According to r²SCAN+rVV10, SiH(NMe2)3 adsorbed on Si(110), with one H on each top Si atom (coverage 0.80 per nm², intact) has a deformation energy of the surface of 0.01 eV, a deformation energy of the adsorbate of 0.01 eV, an interaction energy of the deformed adsorbate and surface of -0.53 eV and a nonlocal dispersion term of the adsorption energy of -0.40 eV. At the r²SCAN+rVV10 level, iPrOH adsorbed on hydroxylated monoclinic ZrO2(-111), with 4.5 bridging OH per nm² (coverage 0.75 per nm², intact) (remark: a bond of the surface opens) shows a deformation energy of the surface of 0.73 eV, a deformation energy of the adsorbate of 0.26 eV, an interaction energy of the deformed adsorbate and surface of -2.39 eV and a nonlocal dispersion term of the adsorption energy of -0.33 eV. At the r²SCAN+rVV10 level, SiMe3(OMe) adsorbed on bare C54-TiSi2(001) (coverage 0.64 per nm², intact) (remark: the thin slab distorts; the surface is metastable, as it has a lower form; at best metastable, as a reacted form is lower in r2SCAN+rVV10; a bond of the surface opens) shows a deformation energy of the surface of 0.28 eV, a deformation energy of the adsorbate of 0.19 eV, an interaction energy of the deformed adsorbate and surface of -1.65 eV and a nonlocal dispersion term of the adsorption energy of -0.42 eV. At the r²SCAN+rVV10 level, atomic O adsorbed on hydroxylated α-Al2O3(0001), with 5.1 terminal OH and 5.1 bridging OH per nm² (coverage 0.73 per nm²) (remark: a bond of the surface opens) shows a deformation energy of the surface of 3.17 eV, an interaction energy of the deformed adsorbate and surface of -5.06 eV, a nonlocal dispersion term of the adsorption energy of -0.13 eV, a zero-point energy change on adsorption of 0.10 eV and a highest harmonic wavenumber of the adsorbate of 920 cm-1. According to r²SCAN+rVV10, Si2H6 adsorbed on hydroxylated anatase TiO2(001), with 4.7 terminal OH per nm² (coverage 0.78 per nm², intact) (remark: the real surface's reconstruction is left out; at best metastable, as a reacted form is lower in r2SCAN+rVV10) has a deformation energy of the surface of 0.00 eV, a deformation energy of the adsorbate of 0.05 eV, an interaction energy of the deformed adsorbate and surface of -0.46 eV and a nonlocal dispersion term of the adsorption energy of -0.26 eV. At the r²SCAN+rVV10 level, SiMe2(OMe)2 adsorbed on bare Cu(111) (coverage 1.14 per nm², intact) shows a deformation energy of the surface of 0.06 eV, a deformation energy of the adsorbate of 0.20 eV, an interaction energy of the deformed adsorbate and surface of -1.09 eV and a nonlocal dispersion term of the adsorption energy of -0.57 eV. According to r²SCAN+rVV10, SiH2(NEt2)2 adsorbed on hydroxylated bixbyite Y2O3(111), with 3.1 bridging OH per nm² (coverage 0.52 per nm², intact) has a deformation energy of the surface of 0.63 eV, a deformation energy of the adsorbate of 1.92 eV, an interaction energy of the deformed adsorbate and surface of -4.63 eV and a nonlocal dispersion term of the adsorption energy of -0.77 eV. At the r²SCAN+rVV10 level, ZrCp(NMe2)3 adsorbed on Ru(0001), with a full layer of H in fcc hollows (coverage 0.99 per nm², intact) (remark: at best metastable, as a reacted form is lower in r2SCAN+rVV10) shows a deformation energy of the surface of 0.01 eV, a deformation energy of the adsorbate of 0.17 eV, an interaction energy of the deformed adsorbate and surface of -1.20 eV and a nonlocal dispersion term of the adsorption energy of -0.93 eV. At the r²SCAN+rVV10 level, benzaldehyde adsorbed on TiN(111), with a full layer of NH in the places of the next N (coverage 1.08 per nm², intact) (remark: an idealized termination) shows a deformation energy of the surface of 0.03 eV, a deformation energy of the adsorbate of 0.02 eV, an interaction energy of the deformed adsorbate and surface of -0.75 eV and a nonlocal dispersion term of the adsorption energy of -0.44 eV. At the r²SCAN+rVV10 level, HNMe2 adsorbed on bare β-Si3N4(0001) (coverage 0.67 per nm², intact) (remark: the surface is metastable, as it has a lower form) shows a deformation energy of the surface of 0.47 eV, a deformation energy of the adsorbate of 0.13 eV, an interaction energy of the deformed adsorbate and surface of -3.60 eV and a nonlocal dispersion term of the adsorption energy of -0.29 eV. At the r²SCAN+rVV10 level, aniline adsorbed on Si0.5Ge0.5(100)-(2×1), with one H on each dimer atom (coverage 0.82 per nm², intact) (remark: one random arrangement of the alloy) shows a deformation energy of the surface of 0.01 eV, a deformation energy of the adsorbate of 0.00 eV, an interaction energy of the deformed adsorbate and surface of -0.41 eV and a nonlocal dispersion term of the adsorption energy of -0.28 eV. At the r²SCAN+rVV10 level, ZnEt2 adsorbed on fluorinated monoclinic HfO2(001), with 7.6 bridging F per nm² (coverage 0.95 per nm², intact) (remark: one of several forms of this termination; the surface is metastable, as it has a lower form) shows a deformation energy of the surface of 0.36 eV, a deformation energy of the adsorbate of 0.46 eV, an interaction energy of the deformed adsorbate and surface of -2.09 eV and a nonlocal dispersion term of the adsorption energy of -0.52 eV.